Calculations on Zr-site Rh in m-ZrO2 (charge +1, spin 1, about C1 symmetry, nucleus: O with 4 Zr at 2.14 to 2.29 Å, 3.71 Å from the atom with the most spin) with DD-PBE0 on HSE06 geometries yield an isotropic part of the ¹⁷O hyperfine tensor of -1.93 MHz, an anisotropic ¹⁷O hyperfine coupling constant b (A∥ = a + 2b) of -1.06 MHz, an oxygen-17 quadrupole coupling constant (QCC) of -0.79 MHz and a net spin within the atom's Voronoi cell of 0.012 electrons.
With r2SCAN on HSE06 geometries, we obtain for a pair made of an O interstitial and Y-site Hf in cubic Y2O3 (charge 0, spin 1/2, on the Y site with 6 O at a mean 2.28 Å, about C1 symmetry, nucleus: O with 1 Hf at 2.11 Å, 1 O at 2.16 Å and 3 Y at 2.29 to 2.52 Å, part of the defect and with the most spin) (remark: this charge is never the stable one; in a test radical the isotropic part was over 25% off the all-electron value) an isotropic part of the ¹⁷O hyperfine tensor of -85.2 MHz and an anisotropic ¹⁷O hyperfine coupling constant b (A∥ = a + 2b) of -90.0 MHz.